Task: estimate the DFT (r2SCAN) result for MnTaO4 (P21/c).
Answer: shear modulus 105 GPa and Young's modulus 271 GPa

Task: estimate the DFT (r2SCAN) result for Ta₄Ru (R-3m, no. 166).
Answer: shear modulus 85 GPa and Young's modulus 226 GPa

Q: What does DFT (r2SCAN) give for Ba3Ag3Au2 (Cmcm)?
A: The shear modulus is 15 GPa and the Young's modulus is 39 GPa.

Q: What does DFT (r2SCAN) give for HfIrZn (Pnma, no. 62)?
A: The shear modulus is 39 GPa and the Young's modulus is 109 GPa.

Q: What does DFT (r2SCAN) give for KSr3Nb4O12 (Im-3m)?
A: The shear modulus is 99 GPa and the Young's modulus is 251 GPa.

Task: estimate the DFT (r2SCAN) result for ScMnSi (P-62m).
Answer: shear modulus 74 GPa and Young's modulus 176 GPa

Task: estimate the DFT (r2SCAN) result for thallium vanadium sulfide (I-43m, no. 217).
Answer: shear modulus 8 GPa and Young's modulus 21 GPa

Q: What does DFT (r2SCAN) give for W₂P₃ (C2/m, no. 12)?
A: The shear modulus is 106 GPa and the Young's modulus is 258 GPa.

Task: estimate the DFT (r2SCAN) result for Sr₄Ga₂O₇ (P2₁/c, no. 14).
Answer: shear modulus 39 GPa and Young's modulus 100 GPa

Q: What does DFT (r2SCAN) give for ordered Zr₀.₅Ti₀.₅N (R-3m, no. 166)?
A: The shear modulus is 168 GPa and the Young's modulus is 418 GPa.

Q: What does r2SCAN+rVV10 give for Ca2PbSnTe4 (P4/mmm)?
A: The shear modulus is 26 GPa and the Young's modulus is 65 GPa.

Task: estimate the DFT (r2SCAN) result for Pd₇Cu (Fm-3m, no. 225).
Answer: shear modulus 58 GPa and Young's modulus 157 GPa

Task: estimate the r2SCAN+rVV10 result for Y4Se7 (P-42m).
Answer: shear modulus 43 GPa and Young's modulus 110 GPa

Task: estimate the DFT (r2SCAN) result for BaPt₆P₂ (Pa-3, no. 205).
Answer: shear modulus 52 GPa and Young's modulus 143 GPa

Task: estimate the r2SCAN+rVV10 result for ScSbTe₃ (R3m, no. 160).
Answer: shear modulus 21 GPa and Young's modulus 53 GPa

Task: estimate the r2SCAN+rVV10 result for KNaPtTe₂ (Cmc2₁, no. 36).
Answer: shear modulus 14 GPa and Young's modulus 35 GPa